Computed values

## ordered Cd₀.₅Zn₀.₅Se in P4̄m2
PBEsol results
lowest optical phonon at the zone centre (negative if imaginary): 52.47 cm⁻¹
mean lattice thermal conductivity at 300 K: 7.244 W/(m K)
lattice thermal conductivity across the c axis at 300 K: 7.382 W/(m K)
lattice thermal conductivity along the c axis at 300 K: 6.968 W/(m K)
mean lattice thermal conductivity at 300 K with a single isotope of each element: 7.417 W/(m K)